Computed values

We ran r²SCAN+D3(BJ) on Ca2ZnSnN (space group P4/mmm) and found that its atomic volume is 20.2 Å³ per atom.

When ordered In0.25Ga0.75N (space group #160) is calculated with PBEsol0, the atomic volume is 12.1 Å³ per atom.

When V4SiSe8 (space group #216) is calculated with PET-OMat-S (machine-learned potential), the atomic volume is 20.1 Å³ per atom.

When ordered Mg0.25Zn0.75S (space group #115) is calculated with r2SCAN meta-GGA, the atomic volume is 20.3 Å³ per atom.

When Y3IrZn2 (space group #123) is calculated with HSE06 hybrid DFT, the atomic volume is 22.0 Å³ per atom.

When YHI2 (space group P63/mmc) is calculated with r²SCAN+D3(BJ), the atomic volume is 26.6 Å³ per atom.

When BaCaZnTe3 (space group #63) is calculated with PET-OMat-S (machine-learned potential), the atomic volume is 34.3 Å³ per atom.

When LaAgN (space group #129) is calculated with HSE06 hybrid DFT, the atomic volume is 18.8 Å³ per atom.

When Li2BaSnO4 (space group #121) is calculated with GGA-PBEsol, the atomic volume is 13.8 Å³ per atom.

We ran GGA-PBEsol on Cs4AuI2Cl (space group #10) and found that its atomic volume is 48.9 Å³ per atom.

When CoPdSi2 (space group Pmc21) is calculated with GGA-PBEsol, the atomic volume is 12.9 Å³ per atom.

We ran DFT-LDA on Cs2SnH6 (space group #164) and found that its atomic volume is 16.1 Å³ per atom.